Simulation summary

Sr2Au4Al3Sn in P-4m2, no. 115
functional: r²SCAN
remark: metallic, and in good metals electrons carry most of the heat
bulk over shear modulus: 2.77
longitudinal sound speed: 3.65 km/s
transverse sound speed: 1.80 km/s
mean sound speed: 2.02 km/s
Debye temperature: 215 K
minimum lattice thermal conductivity: 0.51 W/(m K)

Sc2Rh2Al in Immm, no. 71
functional: r²SCAN
remark: metallic, and in good metals electrons carry most of the heat
bulk over shear modulus: 3.41
longitudinal sound speed: 5.49 km/s
transverse sound speed: 2.52 km/s
mean sound speed: 2.84 km/s
Debye temperature: 326 K
minimum lattice thermal conductivity: 0.87 W/(m K)

Cu2MgSiSe2S2 in Fmm2
functional: r²SCAN
bulk over shear modulus: 2.51
longitudinal sound speed: 5.20 km/s
transverse sound speed: 2.65 km/s
mean sound speed: 2.97 km/s
Debye temperature: 325 K
minimum lattice thermal conductivity: 0.79 W/(m K)

h-BaTiO3
functional: r²SCAN
bulk over shear modulus: 1.82
longitudinal sound speed: 6.78 km/s
transverse sound speed: 3.82 km/s
mean sound speed: 4.25 km/s
Debye temperature: 535 K
minimum lattice thermal conductivity: 1.4 W/(m K)
experimental value: BaTiO3 (P4mm): longitudinal speed of sound 5.5 km/s (sample density 5.6 g/cm3), transverse speed of sound 3160 m/s (298 K, poled ceramic, constant D)

La2IrPtC in P4/mmm, no. 123
functional: r²SCAN
remark: metallic, and in good metals electrons carry most of the heat
bulk over shear modulus: 2.95
longitudinal sound speed: 4.03 km/s
transverse sound speed: 1.95 km/s
mean sound speed: 2.19 km/s
Debye temperature: 234 K
minimum lattice thermal conductivity: 0.57 W/(m K)

InPSe2S2 in C2, no. 5
functional: r2SCAN+rVV10
bulk over shear modulus: 1.84
longitudinal sound speed: 3.30 km/s
transverse sound speed: 1.85 km/s
mean sound speed: 2.06 km/s
Debye temperature: 207 K
minimum lattice thermal conductivity: 0.44 W/(m K)

La2CuZn3Ge4 in P-4m2, no. 115
functional: r²SCAN
remark: metallic, and in good metals electrons carry most of the heat
bulk over shear modulus: 1.94
longitudinal sound speed: 4.49 km/s
transverse sound speed: 2.48 km/s
mean sound speed: 2.77 km/s
Debye temperature: 307 K
minimum lattice thermal conductivity: 0.73 W/(m K)

Ca2Au2Sb in Immm
functional: r2SCAN+rVV10
remark: metallic, and in good metals electrons carry most of the heat
bulk over shear modulus: 4.91
longitudinal sound speed: 3.14 km/s
transverse sound speed: 1.26 km/s
mean sound speed: 1.42 km/s
Debye temperature: 146 K
minimum lattice thermal conductivity: 0.37 W/(m K)

Rh4Ir5Pt in C2/m
functional: r²SCAN
remark: metallic, and in good metals electrons carry most of the heat
bulk over shear modulus: 1.73
longitudinal sound speed: 5.61 km/s
transverse sound speed: 3.20 km/s
mean sound speed: 3.56 km/s
Debye temperature: 439 K
minimum lattice thermal conductivity: 1.1 W/(m K)

LaMgPt2Zn2 in P-3m1, no. 164
functional: r²SCAN
remark: metallic, and in good metals electrons carry most of the heat
bulk over shear modulus: 2.91
longitudinal sound speed: 3.90 km/s
transverse sound speed: 1.90 km/s
mean sound speed: 2.13 km/s
Debye temperature: 237 K
minimum lattice thermal conductivity: 0.60 W/(m K)

SrRuGa2 in R-3m, no. 166
functional: r²SCAN
remark: metallic, and in good metals electrons carry most of the heat
bulk over shear modulus: 2.18
longitudinal sound speed: 4.40 km/s
transverse sound speed: 2.35 km/s
mean sound speed: 2.62 km/s
Debye temperature: 279 K
minimum lattice thermal conductivity: 0.65 W/(m K)

Sc5GaTe4 in I4/m, no. 87
functional: r²SCAN
remark: metallic, and in good metals electrons carry most of the heat
bulk over shear modulus: 1.64
longitudinal sound speed: 4.66 km/s
transverse sound speed: 2.70 km/s
mean sound speed: 3.00 km/s
Debye temperature: 306 K
minimum lattice thermal conductivity: 0.66 W/(m K)

Zr3CoBi in P21/m, no. 11
functional: r²SCAN
remark: metallic, and in good metals electrons carry most of the heat
bulk over shear modulus: 2.33
longitudinal sound speed: 4.36 km/s
transverse sound speed: 2.28 km/s
mean sound speed: 2.55 km/s
Debye temperature: 274 K
minimum lattice thermal conductivity: 0.65 W/(m K)

Y2AuAl6Si4 in R-3m, no. 166
functional: r²SCAN
remark: metallic, and in good metals electrons carry most of the heat
bulk over shear modulus: 1.71
longitudinal sound speed: 6.17 km/s
transverse sound speed: 3.53 km/s
mean sound speed: 3.93 km/s
Debye temperature: 433 K
minimum lattice thermal conductivity: 1.0 W/(m K)

Ti2ZnC in R-3m, no. 166
functional: r²SCAN
remark: metallic, and in good metals electrons carry most of the heat
bulk over shear modulus: 2.85
longitudinal sound speed: 6.05 km/s
transverse sound speed: 2.96 km/s
mean sound speed: 3.32 km/s
Debye temperature: 415 K
minimum lattice thermal conductivity: 1.2 W/(m K)

C8H12ClN3O in P-1, no. 2
functional: r2SCAN+rVV10
bulk over shear modulus: 2.74
longitudinal sound speed: 4.10 km/s
transverse sound speed: 2.03 km/s
mean sound speed: 2.28 km/s
Debye temperature: 325 K
minimum lattice thermal conductivity: 1.0 W/(m K)

Sr3MgGe2 in Ibam
functional: r²SCAN
bulk over shear modulus: 1.67
longitudinal sound speed: 3.80 km/s
transverse sound speed: 2.19 km/s
mean sound speed: 2.43 km/s
Debye temperature: 230 K
minimum lattice thermal conductivity: 0.46 W/(m K)

KNaV2O6 in C2/c, no. 15
functional: r²SCAN
bulk over shear modulus: 1.83
longitudinal sound speed: 4.82 km/s
transverse sound speed: 2.71 km/s
mean sound speed: 3.01 km/s
Debye temperature: 365 K
minimum lattice thermal conductivity: 0.94 W/(m K)

Sr3O2(PO4) in Cmc21, no. 36
functional: r²SCAN
bulk over shear modulus: 2.21
longitudinal sound speed: 4.92 km/s
transverse sound speed: 2.61 km/s
mean sound speed: 2.92 km/s
Debye temperature: 344 K
minimum lattice thermal conductivity: 0.89 W/(m K)

SrGaAl in P4/nmm
functional: r²SCAN
remark: metallic, and in good metals electrons carry most of the heat
bulk over shear modulus: 1.28
longitudinal sound speed: 4.55 km/s
transverse sound speed: 2.81 km/s
mean sound speed: 3.10 km/s
Debye temperature: 317 K
minimum lattice thermal conductivity: 0.66 W/(m K)

Sr2Ag4In5 in Immm, no. 71
functional: r²SCAN
remark: metallic, and in good metals electrons carry most of the heat
bulk over shear modulus: 2.51
longitudinal sound speed: 3.26 km/s
transverse sound speed: 1.66 km/s
mean sound speed: 1.86 km/s
Debye temperature: 191 K
minimum lattice thermal conductivity: 0.44 W/(m K)

Zn3OF4 in Cc, no. 9
functional: r²SCAN
bulk over shear modulus: 3.83
longitudinal sound speed: 5.21 km/s
transverse sound speed: 2.29 km/s
mean sound speed: 2.59 km/s
Debye temperature: 340 K
minimum lattice thermal conductivity: 1.1 W/(m K)

Sc2Mg2Cu in I4/mmm, no. 139
functional: r²SCAN
remark: metallic, and in good metals electrons carry most of the heat
bulk over shear modulus: 1.69
longitudinal sound speed: 5.64 km/s
transverse sound speed: 3.25 km/s
mean sound speed: 3.60 km/s
Debye temperature: 391 K
minimum lattice thermal conductivity: 0.90 W/(m K)

Sr4CuZnW2O12 in P4/m
functional: r²SCAN
bulk over shear modulus: 3.23
longitudinal sound speed: 5.48 km/s
transverse sound speed: 2.57 km/s
mean sound speed: 2.89 km/s
Debye temperature: 371 K
minimum lattice thermal conductivity: 1.1 W/(m K)

RhAl3 in P63/mmc, no. 194
functional: r²SCAN
remark: metallic, and in good metals electrons carry most of the heat
bulk over shear modulus: 2.16
longitudinal sound speed: 6.90 km/s
transverse sound speed: 3.69 km/s
mean sound speed: 4.13 km/s
Debye temperature: 496 K
minimum lattice thermal conductivity: 1.3 W/(m K)

MgZr2Ag in P4mm, no. 99
functional: r²SCAN
remark: metallic, and in good metals electrons carry most of the heat
bulk over shear modulus: 2.09
longitudinal sound speed: 4.56 km/s
transverse sound speed: 2.46 km/s
mean sound speed: 2.75 km/s
Debye temperature: 296 K
minimum lattice thermal conductivity: 0.69 W/(m K)

K2ZrTeO6 in Fm-3m, no. 225
functional: r²SCAN
bulk over shear modulus: 1.47
longitudinal sound speed: 8.01 km/s
transverse sound speed: 4.78 km/s
mean sound speed: 5.29 km/s
Debye temperature: 670 K
minimum lattice thermal conductivity: 1.8 W/(m K)

CaMgSn in P21/m, no. 11
functional: r²SCAN
bulk over shear modulus: 1.22
longitudinal sound speed: 4.95 km/s
transverse sound speed: 3.10 km/s
mean sound speed: 3.41 km/s
Debye temperature: 339 K
minimum lattice thermal conductivity: 0.69 W/(m K)

Ir4Zn2GaGe in P4/mmm, no. 123
functional: r²SCAN
remark: metallic, and in good metals electrons carry most of the heat
bulk over shear modulus: 2.56
longitudinal sound speed: 4.86 km/s
transverse sound speed: 2.47 km/s
mean sound speed: 2.76 km/s
Debye temperature: 344 K
minimum lattice thermal conductivity: 0.95 W/(m K)

YFeNi4 in Cmmm, no. 65
functional: r²SCAN
remark: metallic, and in good metals electrons carry most of the heat
bulk over shear modulus: 2.09
longitudinal sound speed: 5.75 km/s
transverse sound speed: 3.11 km/s
mean sound speed: 3.47 km/s
Debye temperature: 432 K
minimum lattice thermal conductivity: 1.2 W/(m K)

V2AuC in P63/mmc, no. 194
functional: r²SCAN
remark: metallic, and in good metals electrons carry most of the heat
bulk over shear modulus: 2.12
longitudinal sound speed: 5.63 km/s
transverse sound speed: 3.03 km/s
mean sound speed: 3.39 km/s
Debye temperature: 436 K
minimum lattice thermal conductivity: 1.2 W/(m K)

V3MoGa2C2 in P3m1
functional: r²SCAN
remark: metallic, and in good metals electrons carry most of the heat
bulk over shear modulus: 1.53
longitudinal sound speed: 7.16 km/s
transverse sound speed: 4.23 km/s
mean sound speed: 4.69 km/s
Debye temperature: 607 K
minimum lattice thermal conductivity: 1.6 W/(m K)